First-principles data

* PbCaN2 [R-3m]: r2SCAN+rVV10 formation energy from the elements -0.21 eV atom⁻¹
* ScBiBa2O6 [Fm-3m]: DFT-PBEsol average volume per atom 14.5 Å^3/atom
* Cd2Sb2AsI [C2/c]: DD-RSH-CAM with spin-orbit coupling theoretical bandgap 1.11 eV
* columbite-type nickel(II) metavanadate, neutral O monovacancy (v_O), O-rich: r2SCAN+U formation energy E_f 2.94 eV
* RbGaH3 [P-62m]: DFT-r2SCAN ρ_calc 2.66 g/cm^3, energy above the lowest-energy combination of other phases -3 meV atom⁻¹, atomisation energy per atom 2.40 eV atom⁻¹
* Ag5Nb8O24 [P222]: DFT-r2SCAN (remark: the magnetic order is undecided) largest atom-resolved magnetic moment 0.44 Bohr magnetons, saturation magnetisation μ_0M_s 0.07 T, Fermi-level spin polarization magnitude 100 %, energy gain of the FM state over the most stable alternative spin configuration 3.1 meV per magnetic atom
* HoPd2Sn [Fm-3m], (311) surface: DFT-r2SCAN surface energy per unit area 1.33 J m-2
* CdSrB8O14 [Pm]: DFT-r2SCAN magnetic moment 0.00 Bohr magnetons per atom
* Li2Ni2Ga2Si [R-3m]: DFT-PBEsol bulk modulus B 104 GPa
* La6Zn4O13 [Cm]: r2SCANh formation energy from the elements -2.90 eV atom⁻¹
* Li3GeBO5 [Pna21]: DFT-HSE06 theoretical direct gap E_g^dir 6.72 eV, theoretical band gap in the presence of spin-orbit coupling 6.70 eV
* Nd(OH)3 [P63/m]: DFT-HSE06 (remark: 4f levels left out) theoretical direct gap E_g^dir 5.46 eV